Simulation summary

stepped Rh(211) with one Rh atom at a depth of 0.7 Å replaced by N, N relaxes off the site; rev-vdW-DF2 (remark: metastable, as a structure with a displaced host atom lies over 1 eV lower); height of N above the clean surface's top atoms: -0.29 Å; displacement of N from the lattice site: 1.34 Å; distance from N to the nearest Rh: 1.86 Å; Bader charge of N: -0.65 e; largest displacement of a host atom: 0.26 Å
Ca$_2$Pd$_2$Ag [Immm, orthorhombic], r2SCAN structure, axes a < b < c; r2SCAN + spin-orbit coupling; mean Fermi velocity: 8.07 ×10⁵ m/s
monoclinic HfO$_2$, hafnium vacancy (V$_\text{Hf}$), charge -3, spin 1/2, about C1 symmetry, nucleus: O with 2 Hf at 1.91 to 1.95 Å, 2.85 Å from the atom with the most spin; DFT-HSE06 (remark: this charge is never the stable one); isotropic ¹⁷O hyperfine coupling a: -3.95 MHz; axial ¹⁷O hyperfine coupling b (A∥ = a + 2b): -2.63 MHz; quadrupole coupling eQVzz/h of ¹⁷O: 1.38 MHz; field-gradient asymmetry η: 0.32; net spin on the atom (in its Voronoi cell): 0.012 electrons; net s spin on the atom (in its PAW sphere): 0.001 electrons
OH⁻ + ReO fragmentation channel in DEA to gaseous ReO(OH); ωB97M-V//ωB97X-D3(BJ) (remark: not checked against measurements; a ground state's spin is unsure; lacks the spin-orbit correction); thermochemical threshold energy at 0 K: 3.35 eV
CaIrSn$_2$ [Cmcm, orthorhombic], r2SCAN structure, axes a < c < b; r2SCAN + Boltzmann transport with a constant relaxation time (remark: this method missed its lab check on Hall coefficients for a constant mean free path); ordinary weak-field Hall coefficient at 295 K (negative if electron-like) (field along a): 4.89 ×10⁻¹⁰ m³/C; ordinary weak-field Hall coefficient at 295 K (negative if electron-like) (field along b): 5.43 ×10⁻¹⁰ m³/C; ordinary weak-field Hall coefficient at 295 K (negative if electron-like) (field along c): 3.40 ×10⁻¹⁰ m³/C; ordinary weak-field Hall coefficient at 295 K (negative if electron-like) (averaged over directions): 4.57 ×10⁻¹⁰ m³/C
CoSi$_2$ [Fm-3m, cubic], fluorite-type structure, in uniaxial strain normal to (110), lateral lattice held; DFT-r2SCAN (remark: past the first instability in r2SCAN); in-plane normal stress (along [001], at the highest stress, positive in tension): 12.4 GPa; in-plane normal stress (perpendicular to [001] in the plane, at the highest stress, positive in tension): 13.3 GPa; shortest Co-Si distance (among the unstrained crystal's neighbours, at the highest stress): 2.35 Å; longest Co-Si distance (among the unstrained crystal's neighbours, at the highest stress): 2.64 Å; shortest Si-Si distance (among the unstrained crystal's neighbours, at the highest stress): 2.49 Å; longest Si-Si distance (among the unstrained crystal's neighbours, at the highest stress): 3.00 Å
a-In–Ga–Zn–O with cation ratio In:Ga:Zn = 10:1:1, In atom (bonded to 6 O; to 5 O without the defect; 2.13 Å from the defect) at an O vacancy (charge +2; the missing O was bonded to 2 In and 1 Zn; nearest metals In at 2.1 Å, Zn at 2.2 Å, In at 2.6 Å, In at 3.3 Å and In at 3.4 Å); LAK on r2SCAN geometries (remark: such values missed their lab check, which had only other elements; a learned potential made the glass); quadrupole coupling C_Q of ¹¹⁵In: -211 MHz
a-In–Ga–Zn–O with cation ratio In:Ga:Zn = 4:1:1, In atom (bonded to 4 O; 3.79 Å from the defect) at an O vacancy (charge 0; the missing O was bonded to 2 In, 1 Ga and 1 Zn; nearest metals Ga at 1.3 Å, In at 2.0 Å, In at 2.4 Å, Zn at 2.5 Å and In at 3.5 Å); DFT-r2SCAN (remark: such values missed their lab check, which had only other elements; a learned potential made the glass; the sign means little, as η is near 1); quadrupole coupling C_Q of ¹¹⁵In: -205 MHz; field-gradient asymmetry η: 0.96
a-Al$_2$O$_3$ (7.2 OH/nm²), reaction O-H* + Mo(NMe2)4 → O-Mo(NMe2)3* + HNMe2 (Mo(NMe2)4 = tetrakis(dimethylamido)molybdenum) at a full inhibitor layer of (dimethylamino)trimethylsilane (bound by SiMe3(NMe2) + H* → SiC3H9* + C2H7N; 2.7 per nm²), less one molecule per cell,, 1.11 nm² cell; r2SCAN+rVV10 (remark: its electronic state is in doubt; one patch of a glass that a learned potential made; the slab has a lower form); Bader charge of the reacting O atom at the transition state: -1.46 e; Bader charge of the reacting H atom at the transition state: 0.57 e; Bader charge of the reacting Mo atom at the transition state: 1.96 e; Bader charge of the reacting N atom at the transition state: -1.18 e
TiN(001)/Ir(111) (rock-salt/fcc) heterostructure, listed from the bottom up, matched at 11:16 surface cells, strained by up to 1.8%, each crystal's close-packed rows turned from the last one's by 4°; RPBE (remark: the same calculation in r2SCAN missed its lab check; an idealized interface; a lower structure may exist); work of adhesion (between the lower TiN and the upper Ir): 1.40 J/m²
gas-phase dissociative ionization e⁻ + Ta(NtBu)(NEt2) → Ta(NtBu) + NEt2⁺ (rearranged) + 2 e⁻; ωB97M-V//ωB97X-D3(BJ) (remark: not checked against measurements); thermochemical threshold energy at 0 K: 8.76 eV
interstitial O in amorphous In-Zn oxide (In:Zn = 1:3), at a site where it rests at charge 0 as a peroxide ion, with O bonded to Zn at 1.94 Å, In at 2.17 Å, and O bonded to Zn at 1.98 Å, In at 2.24 Å, In at 2.63 Å, Fermi level at the conduction band minimum, against ½O2; DFT-r2SCAN (remark: a learned potential made the glass; not checked against measurements, and a related check on crystals missed; one site in one model; includes a lasting rearrangement of the glass); formation energy (charge -2): -0.25 eV
(CH$_3$)$_3$CN adlayer on the Si-terminated (10-11) surface of hexagonal MoSi$_2$, 1.07 nm² cell; optB88-vdW//rev-vdW-DF2 (remark: not checked against measurements); mean formation energy per adsorbate (0.9 per nm², against CH4(g), NH3(g) and H2(g)): 1.57 eV; mean formation energy per adsorbate (1.9 per nm², against CH4(g), NH3(g) and H2(g)): 1.64 eV; mean formation energy per adsorbate (2.8 per nm², against CH4(g), NH3(g) and H2(g)): 1.79 eV; mean formation energy per adsorbate (3.7 per nm², against CH4(g), NH3(g) and H2(g)): 1.98 eV
gaseous InHF2; ωB97X-D3(BJ); dipole moment: 3.53 D
C vacancy near the interface of SiO2 on 4H-SiC(11-20), 0.8 Å into the 4H-SiC from interface 2, at a site bonded to 1 O + 3 Si, Fermi level at the VBM of 4H-SiC, against graphite; HISS (remark: one site in one model; the defect moves or rebonds away from this site; not checked against measurements); formation energy (charge +2): -4.94 eV; formation energy (charge +1): -2.29 eV
gas-phase dissociative ionization e⁻ + CNMe → NMe + C⁺ + 2 e⁻, parent molecule: methyl isocyanide; r2SCAN-D4//ωB97X-D3(BJ); thermochemical threshold energy at 0 K: 20.12 eV
substitutional P on Si sites at the (101) twin boundary of MnP-type NiSi, substituting on the most compressed Si site, one solute atom per 1.01 nm²; DFT-r2SCAN (remark: not checked against measurements); segregation energy from a substitutional site in bulk NiSi (negative if bound): -0.20 eV
a-SiO$_2$ (4.1 OH/nm²), RuO4 adsorbed on a full inhibitor layer of acetic acid (bound by AcOH + OH* → C2H3O2* + H2O; 3.4 per nm²), less one molecule per cell,, 1.45 nm² cell; rev-vdW-DF2//r2SCAN+rVV10 (remark: not checked against measurements; one patch of a glass that a learned potential made; the slab has a lower form); molecular adsorption energy (negative if bound): -0.37 eV
(10-10)-oriented wurtzite ZnO with 4.5 HCl/nm² adsorbed on a previously adsorbate-free surface, removal of one surface atom as H2O(g), 1.34 nm² cell; r2SCAN+rVV10 (remark: not checked against measurements; an upper bound); removal energy (at the easiest site found, with any ligands taken from the surface): 2.12 eV
neutral Fe atom interacting with a neutral Ni atom in vacuum, lowest electronic state found, relative to the separate atoms; scalar-relativistic PBE0 (remark: not checked against measurements); interaction energy (0.6 Å apart): 592.2 eV; interaction energy (0.7 Å apart): 325.9 eV; interaction energy (0.8 Å apart): 188.8 eV; interaction energy (0.9 Å apart): 111.8 eV; interaction energy (1 Å apart): 66.83 eV; interaction energy (1.1 Å apart): 40.04 eV
4H-SiC [P63mc], Co on C's site, 4H polytype, quasi-cubic (k) C site, charge -1, Co relaxed off the site, like an interstitial beside a vacancy, no free-carrier scattering, 1e20 defects/cm³, averaged over directions; PBEsol (partly with r2SCAN force constants) + T-matrix and Boltzmann transport (remark: the same calculation in r2SCAN missed its lab check on dopants that give free carriers; from a small supercell, whose images affect the defect strongly); lattice thermal conductivity at 300 K (with only the defect's mass change): 220 W/(m K)
bare C54-TiSi2(001), reaction Hf(NMe2)4 → Hf(NMe2)3* + NMe2* (Hf(NMe2)4 = tetrakis(dimethylamido)hafnium) at a full inhibitor layer of bis(dimethylamino)dimethylsilane (bound by SiMe2(NMe2)2 → SiC4H12N* + C2H6N*; 1.3 per nm²), less one molecule per cell,, 1.57 nm² cell, gas at 10 Pa; transition-state theory on r2SCAN+rVV10 (remark: not checked against measurements; the slab has a lower form; with estimated vibrations); Arrhenius activation energy of the reaction from the adsorbed state (250 °C): 0.57 eV; log10 of the prefactor of the reaction from the adsorbed state in s⁻¹ (250 °C): 13.1; log10 of the rate constant of the reaction from the adsorbed state in s⁻¹ (250 °C): 7.6; log10 of the reverse rate constant in s⁻¹ (250 °C): 7.8; log10 of the forward rate per site in s⁻¹, ignoring the reverse reaction (250 °C): 4.1
1.3×10²¹ cm⁻³ Bi-doped SiC (polytype 4H, P63mc, C-site dopant fraction 2.78%), periodic array of neutral dopants, site beside 4 Si (hexagonal), at the undoped r2SCAN lattice, site symmetry 3m, no spin-orbit coupling; TASK on r2SCAN geometries (remark: not checked against measurements; another form is close in energy, and other methods may prefer it); Fermi level above the conduction band edge (undoped host with as many electrons in rigid bands): 0.431 eV; density of states at the Fermi level (undoped host with as many electrons in rigid bands): 7.2e+21 per eV per cm³
gas-phase dissociative ionization e⁻ + ScCl3(NHMe2) → ScCl2(NHMe2) + Cl⁺ + 2 e⁻; PBE0-D3(BJ)//ωB97X-D3(BJ) (remark: not checked against measurements); thermochemical threshold energy at 0 K: 18.29 eV